Computed values

| Compound | Symmetry | System | observed | Functional | Remark | Highest optical phonon frequency at Γ [cm^-1] |
|---|---|---|---|---|---|---|
| PtK2Cl4 | P4/mmm | - | highest zone-centre phonon = 333 cm⁻¹ (vibrational spectroscopy) | PET-OMAD-S (machine-learned potential) | without LO-TO splitting | 334 |
| LuSbO$_{4}$ | I4$_{1}$/a, tetragonal | - | - | DFT-r2SCAN | without LO-TO splitting | 740 |
| Ca4BaTe5 | I4/mmm | - | - | DFT-PBEsol | without LO-TO splitting | 195 |
| MgCN2 | P63/mmc | at 1.5 GPa | - | DFT-r2SCAN | without LO-TO splitting | 2327 |
| AlCoTi | I4mm, tetragonal | - | - | DFT-PBEsol | without LO-TO splitting | 353 |
| ZnPd$_{2}$V | P4/mmm, tetragonal | - | - | PET-OMAD-S (machine-learned potential) | without LO-TO splitting | 260 |
| HfZr3Zn4 | Im-3m | - | - | MACE-MPA-0 (machine-learned potential) | without LO-TO splitting | 214 |
| RuIrCaGe$_{2}$ | I$\bar{4}$m2, tetragonal | keeping the CaCoRuGe$_{2}$ lattice | - | HISS | without LO-TO splitting | 307 |
| ZnIr$_{2}$Ti | P4/mmm, tetragonal | - | - | DFT-PBEsol | without LO-TO splitting | 240 |
| CoPS (cobalt phosphosulfide) | Pmn2$_{1}$, orthorhombic | - | - | DFT-r2SCAN | without LO-TO splitting | 470 |
| Al$_{3}$BP$_{3}$Sb | P3m1, trigonal | at p = 6 GPa | - | DFT-PBEsol | without LO-TO splitting | 561 |
| ZnHg$_{3}$SeTe$_{3}$ | Cm, monoclinic | - | - | DFT-r2SCAN | without LO-TO splitting | 185 |
| ZrBaN$_{2}$ | I$\bar{4}$2d, tetragonal | - | - | PET-MAD-S 1.6 (machine-learned potential) | without LO-TO splitting | 773 |
| CaCu5-type Pt$_{5}$Sr | - | -2.4% biaxial strain parallel to (10$\bar{1}$0) | - | DFT-HSE06 | without LO-TO splitting | 225 |
| Au4ZrS4 | I-42m | - | - | PET-OMAD-S+D3(BJ) (machine-learned potential) | without LO-TO splitting | 370 |
| ZnMgBa$_{6}$Se$_{8}$ | R32, rhombohedral | - | - | MACE-MPA-0 (machine-learned potential) | without LO-TO splitting | 343 |
| LuCoIrGe2 | #119 | ε_biax = -0.75% in the (001) plane | - | DFT-r2SCAN | without LO-TO splitting | 304 |
| K2PF5 | I4mm | - | - | DFT-PBEsol | without LO-TO splitting | 705 |
| La$_{3}$Rb$_{3}$S$_{3}$Te$_{2}$Se | Cm, monoclinic | - | - | SevenNet-0 (machine-learned potential) | without LO-TO splitting | 193 |
| 1T-Sc$_{2}$CCl$_{2}$ | - | - | - | rVV10 | without LO-TO splitting | 578 |
| HgNa$_{2}$Se$_{2}$ | I4/mmm, tetragonal | - | - | r2SCAN+D3(BJ) | without LO-TO splitting | 261 |
| HgCd$_{3}$Te$_{4}$ | R3m, rhombohedral | - | - | PET-MAD-S 1.6 (machine-learned potential) | without LO-TO splitting | 155 |
| Mo$_{2}$MgO$_{4}$ | Fd$\bar{3}$m, cubic | at p = 6 GPa | - | DFT-HSE06 | without LO-TO splitting | 797 |
| Al$_{8}$Rh$_{3}$Ni | Pm$\bar{3}$m, cubic | - | - | DFT-r2SCAN | without LO-TO splitting | 342 |
| CsRbAu2O4 | Amm2 | at 1 GPa | - | DFT-HSE06 | without LO-TO splitting | 636 |
| IrNiCu | I4mm | at 10 GPa | - | PET-OMat-S (machine-learned potential) | without LO-TO splitting | 280 |
| Al$_{2}$PtHf$_{6}$ | P$\bar{6}$2m, hexagonal | - | - | DFT-PBEsol | without LO-TO splitting | 315 |
| Sc$_{2}$SeTe | R3m, rhombohedral | - | - | DFT-PBEsol | without LO-TO splitting | 243 |
| GaZnAu | P$\bar{6}$2m, hexagonal | - | - | DFT-PBEsol | without LO-TO splitting | 195 |
| Pb2Sn2SeTe3 | R3m | -0.5% biaxial strain in the (0001) plane | - | DFT-r2SCAN | without LO-TO splitting | 141 |
| Pb$_{2}$Cd$_{3}$STe$_{4}$ | R3m, rhombohedral | - | - | DFT-PBEsol | without LO-TO splitting | 177 |
| D022 Ni$_{3}$V | I4/mmm, tetragonal | +1.6% [001] uniaxial strain, lateral dimensions fixed | - | DFT-PBEsol | without LO-TO splitting | 275 |